Computed values

r2SCAN meta-GGA gives the (011) surface of Nb2V4InSn (space group Amm2) a surface energy σ of 1.61 J m⁻².

r2SCAN meta-GGA gives the (1 1 0) face of half-Heusler CoMnTe a surface energy σ of 1.09 J m⁻².

r2SCAN meta-GGA predicts that the (111) surface of GeBr2 (space group Fd-3m) has a surface energy σ of 0.06 J m⁻².

r²SCAN+rVV10 predicts that the (0 0 1) face of Tl9BiTe6 (thallium bismuth telluride) (space group I4/m, tetragonal) has a surface energy σ of 0.30 J m⁻².

r2SCAN meta-GGA predicts that the (10-13) surface of YRhSb (space group P63mc) (remark: perhaps lowered by a distortion) has a surface energy σ of 1.11 J m⁻².

r2SCAN meta-GGA gives the (100) surface of MnCu7Al2Si2 (space group P2/c) a surface energy σ of 1.34 J m⁻².

r²SCAN+rVV10 predicts that the (0 1 2) face of RbOCN (space group Pbcm, orthorhombic) has a surface energy σ of 0.29 J m⁻².

r2SCAN meta-GGA gives the (1 1 -2) face of CdHf2O5 (cadmium hafnium oxide) (space group Cc, monoclinic) a surface energy σ of 1.29 J m⁻².